| Formula | System | Method | Remark | Result |
|---|---|---|---|---|
| Ge-doped rutile TiO2 (2 Ge replacing Ti in 8 formula units) | one quasi-random cell, stress-free, space group Imm2 | LDA | not checked against measurements | computed band gap 1.6 eV |
| amorphous In-Ga oxide (In:Ga = 2:1) | O atom (bonded to 3 In and 1 Ga; 2.99 Å from the defect) at an O vacancy (charge 0; the missing O was bonded to 4 In; nearest metals In at 1.9 Å, In at 2.1 Å, In at 2.2 Å, In at 2.6 Å and In at 3.6 Å) | r2SCAN | such values missed their lab check; a learned potential made the glass; it may ionize in a larger cell | quadrupole coupling C_Q of ¹⁷O 2.00 MHz; field-gradient asymmetry η 0.44 |